Computed values

crystal  symmetry  theory  result
(111) Ga3Rh surface  P42/mnm  DFT (r2SCAN)  work function 4.53 eV
Ti2ScLiO6  Pmc21  DFT (r2SCAN)  bulk modulus B0 178 GPa
pyrite-type SiN2  -  hybrid DFT (HSE06)  theoretical electronic band gap 6.73 eV
Co3InSnS2  R-3m  DFT (r2SCAN)  lattice contribution to the thermal conductivity along a at room temperature (Boltzmann transport, r2SCAN functional) 6.59 W/(m·K); b-axis lattice thermal conductivity at room temperature from the Boltzmann transport equation with r2SCAN 6.59 W/(m·K); c-axis phonon thermal conductivity κph at room temperature (Boltzmann transport equation, r²SCAN meta-GGA) 3.85 W/(m·K); MFP below which phonons contribute 50% of κ_lat at room temperature (r²SCAN, BTE) 16.7 nm; direction-averaged phonon thermal conductivity of the isotopically pure crystal at room temperature from the Boltzmann transport equation with r2SCAN 5.77 W/(m·K); 4-phonon to total scattering rate ratio for heat-carrying modes (phonon BTE, r2SCAN, 300 K) 10.6 %